Computed values

r2SCAN+D3(BJ) gives a sheet of WSeTe (-1% biaxial strain in its plane) a hole conductivity effective mass (directional harmonic mean) of 0.530 m0, a strain energy per atom of 2.838 meV/atom and a mean normal membrane stress (tension positive) of -1.380 N/m. DFT-PBE gives Al8PAs7 (space group Pm) (on the lattice of Ga8PAs7) a hole conductivity effective mass (directional harmonic mean) of 0.238 m0. DFT-PBEsol predicts that FeO₆RbZr₂ (space group #38) (remark: not the ground state) has a hole conductivity effective mass (directional harmonic mean) of 2.150 m0 and a largest single-site spin moment (m_max) of 3.506 μB. DFT-PBEsol gives CaCu2O4 (space group I41/a) (-4.5% biaxial strain in the (001) plane) (remark: doubtful) a hole conductivity effective mass (directional harmonic mean) of 3.285 m0. RPBE gives In2Al3P3As2 (space group R3m) (+2.4% biaxial strain in the (0001) plane, other dimensions held) a hole conductivity effective mass (directional harmonic mean) of 0.200 m0, a strain energy per atom of 13.24 meV/atom and an average in-plane stress (tensile positive) of 3.348 GPa. r2SCAN+rVV10 predicts that CdGe₂MgO₄ (space group #99) (remark: doubtful) has a hole conductivity effective mass (directional harmonic mean) of 1.608 m0. DFT-PBEsol gives BaO₆SrZr₂ (space group #38) ((001)-plane biaxial strain: +0.5%) (remark: doubtful) a hole conductivity effective mass (directional harmonic mean) of 1.256 m0. SCAN predicts that MgPbTe₄Zn₂ (space group #115) has a hole conductivity effective mass (directional harmonic mean) of 0.672 m0.